Calculated properties

## B2 CoAl in Pm-3m, (110) surface, 8.0 Å film
GGA-PBE results
remark: doubtful: it includes the strain energy of another functional's geometry
γ_surf: 2.18 J m⁻²

## rock-salt NaH (110) surface, 8.5 Å film
r2SCAN+D3(BJ) results
remark: doubtful: it includes the strain energy of another functional's geometry
γ_surf: 0.65 J m⁻²

## LiTaO3 in Cmcm, (010) surface, 11.3 Å film
GGA-PBEsol results
γ_surf: 3.15 J m⁻²

## MgCdS2 in R3m, (11-20) surface, 6.1 Å film
vdW-DF results
remark: doubtful: it includes the strain energy of another functional's geometry
γ_surf: 0.63 J m⁻²

## rock-salt InN (110) surface in Fm-3m, 9.9 Å film
r²SCAN results
γ_surf: 1.80 J m⁻²

## MgCdZn2S4 (11-20) surface in P3m1, 5.9 Å film
PET-OMAD-S (machine-learned potential) results
γ_surf: 0.47 J m⁻²

## CoPtSi2 (001) surface in P2_1, 14.1 Å film
GGA-PBE results
remark: doubtful: it includes the strain energy of another functional's geometry
γ_surf: 0.97 J m⁻²

## GaAlN2 (11-20) surface in P3m1, 4.7 Å film
PBE+D3(BJ) results
remark: doubtful: it includes the strain energy of another functional's geometry
γ_surf: 2.47 J m⁻²